Computed values

Compound, Case, Functional, Remark, Result
monoclinic HfO2(001) on amorphous SiO2, Hf atom (bonded to 5 O at 1.97 to 2.20 Å; 2.0 Å from the defect's centre; 1.8 Å into the monoclinic HfO2 from the interface) at an O vacancy (charge -2; 3.5 Å into the monoclinic HfO2 from the interface) in a stack, PBEsol ΔSCF on HSE06 geometries, atoms' shifts narrowly missed their lab check; one small model of the interface; the frozen core made Hf's shifts 21% too large in test molecules, "Hf 4f binding energy shift with respect to the same atom without the defect -1.91 eV; Hf 4f chemical shift due to initial-state effects, relative to the same atom in the defect-free system -1.10 eV; final-state contribution to the Hf 4f core-level shift relative to the same atom without the defect -0.81 eV"
orthorhombic Hf0.5Zr0.5O2(100) on amorphous Al2O3, Hf atom (bonded to 6 O at 2.08 to 2.34 Å; 2.1 Å from the defect's centre; 1.1 Å into the orthorhombic Hf0.5Zr0.5O2 from the interface) at an O vacancy (charge -1; spin moment 1 μB; at the interface) in a stack, PBEsol ΔSCF on HSE06 geometries, "atoms' shifts narrowly missed their lab check; one small model of the interface; the alloy is an ordered stand-in; the mean of any spin-split line; includes a move of the unpaired electrons, which photoemission may not show; the frozen core made Hf's shifts 21% too large in test molecules", Hf 4f binding energy shift with respect to the same atom without the defect -1.18 eV